{"formula": "In3AsSbP", "sg": "Cmc21", "xc": "r²SCAN", "remark": "doubtful: it includes the strain energy of another functional's geometry", "mixing energy relative to In3AsSb2 and In3AsP2 in the Cmc21 structure [meV atom⁻¹]": 14.23}